{"formula": "H-capped GaP(001)-2×2", "case": "neutral O atom on P's site, one H on each dimer, 1.18 nm² cell", "xc": "HSE06-D3(BJ)//r2SCAN+rVV10", "remark": "r2SCAN+rVV10 missed its lab check; includes a rearrangement of the surface; the dopant has lost some of that site's bonds", "segregation energy from the ninth atomic layer to the top atomic layer (a covered site) (negative if favourable) [eV]": -1.51, "segregation energy from the ninth atomic layer to the top atomic layer (a threefold site next to one anion) (negative if favourable) [eV]": -0.96, "segregation energy from the ninth atomic layer to the fifth atomic layer (negative if favourable) [eV]": -0.27}